Simulation summary

We ran r²SCAN+rVV10 on P21/c LaTaO4(100) on P42/mnm CoF2(100) and found that its ideal work of separation (W_sep) is 0.986 J/m2, its shortest film–substrate distance is 1.95 Å and its potential step due to the interface dipole is -0.878 eV.

When the interface of GaSb with AlSb is measured, the conduction band offset is 0.49 eV (AlSb's edge is the higher) and the valence band offset is 0.4 eV (GaSb's edge is the higher, superlattice). When an aluminum antimonide/gallium antimonide heterostructure on a (110) InAs substrate is calculated with HSE06+SOC, the conduction band offset ΔEc (positive if lower in AlSb) is -0.319 eV, the valence band offset ΔEv (positive if lower in GaSb) is -0.424 eV, the calculated band gap of AlSb is 1.36 eV and the calculated band gap of GaSb is 0.619 eV.